Simulation summary

| crystal | system | functional | remark | result |
|---|---|---|---|---|
| loss of one H atom from adsorbed CH₂CHNCH₂ to the surface, forming CH₂CNCH₂* and H*, on Si-terminated NiSi₂(111) | - | rev-vdW-DF2 | this method missed its lab check | activation barrier from the adsorbed reactant 1.39 eV; energy of the transition state relative to the gas-phase reactant -0.55 eV |
| the reaction CH3CCH* → CH3CC* + H* on Al-terminated Al3Ti(110) | - | rev-vdW-DF2 | this method missed its lab check | activation barrier from the adsorbed reactant 0.95 eV; energy of the transition state relative to the gas-phase reactant -1.12 eV |
| surface decomposition of HCO* to CO* + H* on the Si termination of tetragonal-phase MoSi₂(112) | - | r²SCAN+rVV10//rev-vdW-DF2 | the same calculation in rev-vdW-DF2 missed its lab check | activation barrier from the adsorbed reactant 1.26 eV |
| Mo(CH₂CHCH₂)(CO)(a) → Mo(CH₂CHCH₂)(a) + CO(a) on the molybdenum (321) surface | - | optB88-vdW//rev-vdW-DF2 | the same calculation in rev-vdW-DF2 missed its lab check; the saddle has no imaginary mode on a rigid slab | activation barrier from the adsorbed reactant 0.80 eV |
| OCHNCHC(O)O(a) → CHNCHO(a) + CO₂(a) on the copper (111) surface | - | r²SCAN+rVV10//rev-vdW-DF2 | the same calculation in rev-vdW-DF2 missed its lab check | activation barrier from the adsorbed reactant 1.13 eV |
| the reaction C2H5* → C2H4* + H* on Al/Sc-terminated Al3Sc(111) | - | r²SCAN+rVV10//rev-vdW-DF2 | the same calculation in rev-vdW-DF2 missed its lab check | activation barrier from the adsorbed reactant 0.92 eV |
| elementary step CH₃CH₂CH₂CH* → CH₃CH₂CH₂C* + H* at the Co/Si-terminated (100) surface of CoSi | - | RPBE//rev-vdW-DF2 | - | activation barrier from the adsorbed reactant 0.90 eV |
| CH₃CHOH* → CH₂CHOH* + H* on Rh(111) | - | r²SCAN+rVV10//rev-vdW-DF2 | the same calculation in rev-vdW-DF2 missed its lab check; the slab's lower magnetic state isn't used | activation barrier from the adsorbed reactant 0.49 eV |
| reaction AlH(Me-amd)* → Al(Me-amd)* + H* on Al-terminated RuAl(100) | Me-amd: N,N'-dimethylacetamidinate | optB88-vdW//rev-vdW-DF2 | the same calculation in rev-vdW-DF2 missed its lab check | activation barrier from the adsorbed reactant 0.95 eV |
| Al(CH₃)₃* → Al(CH₃)₂* + CH₃* on CH₃-precovered, Al-terminated θ-CuAl₂(001) (4.1 CH₃/nm²) | lateral cell area: 1.46 nm² | optB88-vdW//rev-vdW-DF2 | the same calculation in rev-vdW-DF2 missed its lab check on clean surfaces' barriers; the surface itself rearranges; the saddle has no imaginary mode on a rigid slab | activation barrier from the adsorbed reactant 0.43 eV |
| surface reaction TiBr(ads) → Ti(ads) + Br(ads) on Si-terminated C49-phase TiSi₂(021) (a < c < b setting) | - | RPBE//rev-vdW-DF2 | the surface itself rearranges | activation barrier from the adsorbed reactant 1.34 eV |
| reaction Pt(MeCp)* → Pt(cyclo[C(CH2)CHCHCHCH])* + H* on Si-terminated PtSi(011) (axes b < a < c) | - | optB88-vdW//rev-vdW-DF2 | the same calculation in rev-vdW-DF2 missed its lab check | activation barrier from the adsorbed reactant 0.61 eV |